Crystal	Space group	Case	Method	Remark	Dissociative adsorption barrier of gas-phase O₂ (RPBE) [eV]
Cu₃AsTe₃Se	R3m, no. 160	(0001) surface plane	RPBE	on the Cu3As side of (0001), next to As and Cu	0.64